DFT results

Within DFT-PBEsol, the (100) facet of Sc4SiTe3 (I4/mmm, no. 139) (film thickness 11.4 Å) is found to have a workfunction of 3.57 eV. Within BLYP, the (10-10) surface of PdAuIn2 (P-3m1) (7.3 Å film) is found to have a workfunction of 3.44 eV. The (010) surface of In5P2Sb3 (Immm) (11.5 Å film) was studied in DFT (LDA), where its workfunction equals 4.60 eV. Within GAM, a (010)-oriented film of Zr2YCa3N6 (film thickness ca. 10 Å, Miller–Bravais indices {11-20} in the underlying hexagonal lattice) is found to have a workfunction of 3.76 eV. Within DFT (LDA), the v_Br^× defect (next to 2 Ge and 1 Pb) in a sheet of PbGe2Br6 (periodic cell with 27 atoms) is found to have a workfunction of 4.98 eV. Within HSE12s, the (311) surface of BaBi3 (Pm-3m) (4.6 Å film) (remark: doubtful) is found to have a workfunction of 2.85 eV. Within DFT-r2SCAN, the (11-20) facet of Ti4N3 (R-3m, no. 166) (film thickness 4.5 Å) is found to have a workfunction of 3.13 eV. A (001)-oriented film of AuPtTi (≈8-Å-thick layer, indices in the ordered crystal's lattice basis) was studied in DFT (LDA), where its workfunction equals 5.41 eV. The (001) facet of CrZr2N3 (Immm, no. 71) (film thickness 9.3 Å) was studied in DFT-HSE06, where its workfunction equals 3.10 eV. The (010) facet of MoTaN (Cm, no. 8) (film thickness 7.3 Å) was studied in MVS, where its workfunction equals 3.74 eV. The (010) facet of Co3PdSiGe3 (Cm, no. 8) (film thickness 8.9 Å) was studied in GAM, where its workfunction equals 4.49 eV. The (010) facet of Ni3Si4 (C2/m, no. 12) (film thickness 7.2 Å) was studied in DFT-r2SCAN, where its workfunction equals 5.06 eV. Within DFT-PBEsol, the (100) facet of Ir2PuSi2 (P4/nmm, no. 129) (film thickness 8.2 Å) (remark: not the ground state) is found to have a workfunction of 4.34 eV. Within DFT-PBEsol, the (010) facet of WYB4 (Pbam, no. 55) (film thickness 5.8 Å) (remark: doubtful) is found to have a workfunction of 4.33 eV. The (110) facet of B2 PtSc (film thickness 9.2 Å) was studied in rev-vdW-DF2, where its workfunction equals 3.83 eV. The (100) facet of InCu3 (I4/mmm, no. 139) (film thickness 9.5 Å) was studied in BEEF-vdW, where its workfunction equals 4.52 eV. The (10-10) facet of Ag6Sr2Ba (P6/mmm, no. 191) (film thickness 7.1 Å) was studied in DFT (LDA) (remark: doubtful), where its workfunction equals 3.15 eV. The (001) facet of Ga2IrO6 (Pnnm, no. 58) (film thickness 12.5 Å) was studied in DFT-PBEsol, where its workfunction equals 5.71 eV. Within DFT-PBEsol, a (100)-oriented film of PdRhLaSbAs (roughly 9 angstroms thick, using the ordered phase's crystallographic axes, outermost rhodium atoms replaced by iridium) is found to have a workfunction of 4.15 eV. Within DFT (LDA), the (010) facet of GaNiV4 (Cmmm, no. 65) (film thickness 6.2 Å) is found to have a workfunction of 5.52 eV. The (11-20) surface of Ti2GaC (R3m) (7.6 Å film) was studied in r²SCAN+SOC, where its workfunction equals 2.95 eV. Within AM05, the (110) facet of Pd2Pt2Co (I4/mmm, no. 139) (film thickness 7.6 Å) is found to have a workfunction of 5.09 eV. The (001) surface of Rb2TcBr2I4 (C2/m) (18.9 Å film) was studied in DFT-PBEsol (remark: doubtful: a label or description may not fit the structure that was computed), where its workfunction equals 5.12 eV. Within DFT-PBEsol, the (11-20) facet of AlZr6O (R-3, no. 148) (film thickness 4.2 Å) is found to have a workfunction of 3.54 eV.